Calculated properties

compound & symmetry & case & functional & remark & H height above the topmost atom of the film [angstrom] & closest contact distance from adsorbed hydrogen to any niobium atom [angstrom] \\
\hline
NbP & I4$_{1}$md & freestanding 1.09-nm-thick (112)-oriented thin film, 10-atomic-layer slab, asymmetric termination, ordered H adsorption on the Nb-terminated top side at a coverage of 3.4 × 10¹⁴ atoms/cm² & r²SCAN & magnetic here, unlike the bulk, perhaps spuriously & 1.02 & 1.94 \\